We ran rev-vdW-DF2 on the (100) facet of HfN, Hf/N-terminated, with adsorbed CH3O (in-plane cell area 1.03 nm²) (remark: the surface itself rearranges; the program warned about an electronic state) and found that its work function (11.7 per nm²) is 3.01 eV and its mean Bader charge per adsorbate (11.7 per nm²) is -0.62 e.